We ran r²SCAN+rVV10 on one zirconium atom on an unsupported, defect-free monolayer of 1T-HfSe2 (adsorbed state, 48-atom supercell of the sheet) and found that its E_HOMO − E_vac (atom side) is -4.91 eV and its lowest unoccupied level relative to vacuum on the atom side is -4.47 eV.
When one In atom on free-standing pristine monolayer 1H-MoS2, at 4% biaxial tension (where it lands, in a periodic sheet of 81 atoms) is calculated with r²SCAN+rVV10 (remark: the spin state depends on the k-mesh), the E_HOMO − E_vac (atom side) is -4.70 eV and the lowest unoccupied level relative to vacuum on the atom side is -4.59 eV.
When single Re atom on freestanding monolayer 1H-WSe2 with an O_Se substitutional defect in the upper face (adatom arriving from the upper side, at its relaxed position, 81-atom periodic layer) is calculated with HSE06+rVV10 on r²SCAN+rVV10 geometries, the E_HOMO − E_vac (atom side) is -4.85 eV and the lowest unoccupied level relative to vacuum on the atom side is -3.92 eV.
We ran HSE06+rVV10 on r²SCAN+rVV10 geometries on Ca adatom on free-standing single-layer 1H-MoS2 containing three empty S columns about one ring (adsorbed state, 75-atom supercell of the sheet) and found that its E_HOMO − E_vac (atom side) is -5.20 eV and its lowest unoccupied level relative to vacuum on the atom side is -4.12 eV.